Simulation summary

| formula | system | method | remark | result |
|---|---|---|---|---|
| interstitial N near the interface of HfO2/SiO2 on Si(001) (model 2) | 0.3 Å into the amorphous SiO2 from interface 3, the second interface of SiO2 with HfO2, bonded to 1 Hf + 1 O + 1 Si at charge 0, bonded to 1 O + 2 Si at charge -1 | HISS | one site in one model; shallow levels aren't counted; its depth differs with its charge | q(EF = E_VBM), Si 0.00 e; defect charge state with the Fermi level at the Si conduction band edge -1 e |
| alpha-GaN | Ti interstitial defect, in the q = +4 charge state | r2SCAN meta-GGA | - | net Bader charge of one nitrogen atom located 1.8 Å from the centre of the defect -1.47 e; N Bader charge averaged over 2 atoms located 2.0 Å from the center of the defect -1.60 e; N Bader charge averaged over 2 atoms located 2.3 Å from the center of the defect -1.63 e; Ga Bader charge averaged over 2 atoms located 2.5 Å from the center of the defect 1.58 e; Ga Bader charge averaged over 3 atoms located 2.6 Å from the center of the defect 1.56 e; net Bader charge of one nitrogen atom located 2.7 Å from the centre of the defect -1.61 e |
| Si(111):H (1 H per top Si) + 0.9 HF/nm² | recoil ejection of H from the surface, H atom 0.69 Å below the topmost atom, with 1 H-Si bond to the surface, recoil along the outward surface normal, 1.15 nm² cell, 0 K | r2SCAN meta-GGA | - | H–Si internuclear separation for the bond holding it to the surface before the recoil is applied 1.50 Å; q_Bader of the kicked H (before the kick) -0.60 e |
| the reaction MoO2(acac)2* → MoO(acac)2* + O* on Mo(321) precovered with 5.4 Si per nm² | 1.67 nm² cell, acac: acetylacetonate | rev-vdW-DF2 | this method missed its lab check on clean surfaces' barriers; the clean surface was searched harder than the layer; it binds differently on the clean surface | ΔETS relative to the clean surface (gas-phase reference for both) 2.58 eV |
| amorphous InGaZnO_x (In/Ga/Zn molar ratio 2/1/3) | In atom (bonded to 6 O; 2.52 Å from the defect) at interstitial H (charge -1; as a hydroxyl; nearest metals Zn at 2.5 Å, In at 2.5 Å, Zn at 2.5 Å, Zn at 2.6 Å and In at 2.7 Å) | LAK on r2SCAN geometries | such values missed their lab check, which had only other elements; a learned potential made the glass; it may ionize in a larger cell; metals trap two of the electrons, and in HSE06 such forms are almost never as stable as charge +1 | quadrupole coupling constant C_Q of ¹¹⁵In 115 MHz |
| low-cristobalite SiO2(101) (single-silanol coverage: 4.9 nm⁻²) | band of the bend of OH bonded to Hf and Ta (mixed with the Hf-O stretch of O bonded to Hf and Ta; the lower in wavenumber of 2 such; one mode per cell) at the reacting site after the step Ta-O-H* + HfCl4 → Ta-O-HfCl3* + HCl (earlier: TaCl5 binds at O-H and loses Cl as HCl, then H2O replaces the grafted group's Cl with OH, releasing HCl (four times)), 1.6 nm² surface cell | r2SCAN+rVV10 | such values missed their lab check in r2SCAN+rVV10; the product may have lower forms | band position (harmonic approximation) 537 cm⁻¹ |
| V_O + H near the interface of a-ZrO2 on a-Al2O3 | in the amorphous Al2O3, 1.9 Å away from interface 1 | r2SCAN meta-GGA | one site in one model; a lower structure may be missing; the passivant doesn't stay bonded at the defect; includes a wider rearrangement of the stack; not checked against measurements | EB, positive when bound, relative to interstitial H 4.7 Å deep in amorphous Al2O3, EF = E_VBM of amorphous ZrO2 -0.10 eV; binding energy of H relative to interstitial H at 4.7 Å into the amorphous Al2O3, positive for bound, EF at the a-ZrO2 midgap -0.10 eV |
| hydroxylated (-111) face of monoclinic-phase HfO2 bearing 2.3 terminal and 2.3 bridging OH groups per square nanometer | reacted SiMe2Cl2 (split into C2H6ClSi (on Hf and O) and Cl (on Hf)), adsorbate coverage of 0.76 per nm² | r2SCAN on r2SCAN+rVV10 geometries | other products may be lower | ΔVL on adsorption with respect to the adsorbate-free substrate -0.07 eV |
| bulk GaAs (F-43m) in which 3.12% of the gallium sites are occupied by manganese (impurity density 6.9×10²⁰ cm⁻³) | neutral dopants in a periodic supercell, lattice constants fixed at the undoped r2SCAN values, -43m site symmetry, without SOC | r2SCAN meta-GGA | not checked against measurements | minority-channel Mn d-level centroid in the conduction band, E − E_VBM 1.89 eV; bottom of the minority-spin manganese d level in the conduction band above the valence band edge 1.55 eV; upper edge of the minority-spin Mn d resonance in the conduction band relative to the VBM 2.66 eV; occupation of the minority-spin Mn d state in the CB 0.0 %; fraction of the minority-spin Mn d conduction-band state localized on Mn 52 % |
| amorphous InGaZnO_x (In/Ga/Zn molar ratio 5/1/3) | O atom (bonded to 3 In and 1 Zn; to 4 In and 1 Zn without the defect; 3.33 Å from the defect) at an O vacancy holding two H (charge +2; as one H on metal and a hydroxyl; the missing O was bonded to 2 In and 2 Zn; nearest metals In at 1.9 Å, Zn at 2.1 Å, Zn at 2.2 Å, In at 2.6 Å and Zn at 3.7 Å) | r2SCAN meta-GGA | not checked against measurements; a learned potential made the glass; without the cell's charged background, about 0.2 eV higher per unit of positive charge; with the core hole its sign may differ | O 1s binding energy shift without final-state effects, relative to the O average in the defect-free film -0.01 eV; O 1s binding energy shift in the initial-state approximation, relative to the same atom without the defect 0.19 eV |
| Bi-substituted GaN (P63mc, N-site dopant fraction 6.25%, dopant concentration 2.7×10²¹ cm⁻³) | periodic dopants in the neutral charge state, lattice vectors of the r2SCAN-relaxed undoped host, spin-orbit effects omitted | r2SCAN meta-GGA | not checked against measurements; the doped cell is a semimetal | theoretical mean energy of the third-lowest impurity band in the gap (above the valence band edge) 2.04 eV; theoretical bottom of the third-lowest impurity band in the gap (above the valence band edge) 1.19 eV; theoretical top of the third-lowest impurity band in the gap (above the valence band edge) 2.70 eV; filling of the third-lowest impurity band in the gap 99 %; share on Bi of the third-lowest impurity band in the gap 37 %; share on Bi's neighbors of the third-lowest impurity band in the gap 25 % |
| PbSnSSe monolayer of the SnS structure type whose top side carries Sn and S and whose bottom side carries Pb and Se | second-lowest form kept from a search in a 2×2 cell, on the polar form's lattice, space group Cmm2 | r2SCAN+rVV10 | not checked against measurements; only roughly relaxed, and may have returned to the polar or another known form | relative energy E_rel with the polar configuration as reference 3.00 meV per 4-atom cell; absolute electrostatic potential step across it 0.72 V; thickness measured from the bottom atomic plane to the top atomic plane 2.86 Å |